Simulation summary

Al in place of Hf at the 180° domain wall on (010) in polar orthorhombic (Pca21) Hf0.5Zr0.5O2, with the tetragonal pattern kept and the polar layers in register, cations ordered in planes that alternate along c, at -1% biaxial strain across the polar axis, charge -1, defect at (0, 0, 0) of the non-polar parent's cell, one defect per 53 Å² of wall / r2SCAN+rVV10 / shortest bond of Al (at its best place at the wall): 1.83 Å / Bader charge of Al (at its best place at the wall): 2.59 e / shortest bond of Al (in its preferred domain): 1.84 Å / Bader charge of Al (in its preferred domain): 2.59 e